Q: What does DD-r2SCANH give for Mg6NPSb2 (space group Fm-3m, cubic)?
A: The calculated minimum vertical band gap is 1.392 eV.

Task: estimate the DFT-r2SCAN result for InGa5N4As2 (space group P1).
Answer: mean density of states in a window of roughly ±0.4 eV centred on EF 0.037 states/eV per atom